According to r²SCAN, Y4ZnPSe2 [P2/m, #10] has a shear modulus of elasticity of 37.3 GPa, a modulus of elasticity of 96.0 GPa, a Poisson's coefficient ν of 0.29, a density of 5.28 g cm⁻³, a bulk modulus of elasticity of 74.4 GPa and an elastic anisotropy (universal index) of 1.8.
According to r²SCAN, Cu5Ge2S7 [C2] has a shear modulus of elasticity of 35.7 GPa, a modulus of elasticity of 93.9 GPa, a Poisson's coefficient ν of 0.32, a density of 4.51 g cm⁻³, a bulk modulus of elasticity of 84.8 GPa and an elastic anisotropy (universal index) of 0.89.
According to r2SCAN+U, CeB2O4F [Pbca, #61] has a shear modulus of elasticity of 35.3 GPa, a modulus of elasticity of 93.4 GPa, a Poisson's coefficient ν of 0.32, a density of 4.32 g cm⁻³, a bulk modulus of elasticity of 85.3 GPa and an elastic anisotropy (universal index) of 2.0.
According to r²SCAN, ZrIr [Pnma, #62] has a shear modulus of elasticity of 56.2 GPa, a modulus of elasticity of 153 GPa, a Poisson's coefficient ν of 0.36, a density of 12.8 g cm⁻³, a bulk modulus of elasticity of 183 GPa and an elastic anisotropy (universal index) of 0.70.
At the r²SCAN level, MgNi2Cu3 [P6/mmm, #191] shows a shear modulus of elasticity of 65.3 GPa, a modulus of elasticity of 169 GPa, a Poisson's coefficient ν of 0.29, a density of 7.08 g cm⁻³, a bulk modulus of elasticity of 137 GPa and an elastic anisotropy (universal index) of 0.15.
At the r²SCAN level, Al2Se3 [Cc] shows a shear modulus of elasticity of 22.8 GPa, a modulus of elasticity of 55.7 GPa, a Poisson's coefficient ν of 0.22, a density of 3.81 g cm⁻³, a bulk modulus of elasticity of 32.0 GPa and an elastic anisotropy (universal index) of 0.31. When it is measured, the density is 3.91 g/cm³ (monoclinic).
According to r²SCAN, Sc3RuRh2Si3 [Amm2, #38] has a shear modulus of elasticity of 92.7 GPa, a modulus of elasticity of 234 GPa, a Poisson's coefficient ν of 0.26, a density of 6.22 g cm⁻³, a bulk modulus of elasticity of 163 GPa and an elastic anisotropy (universal index) of 0.30.
At the r²SCAN level, La2MgNi2 [P4/mbm, #127] shows a shear modulus of elasticity of 21.1 GPa, a modulus of elasticity of 56.4 GPa, a Poisson's coefficient ν of 0.33, a density of 6.15 g cm⁻³, a bulk modulus of elasticity of 56.7 GPa and an elastic anisotropy (universal index) of 0.66.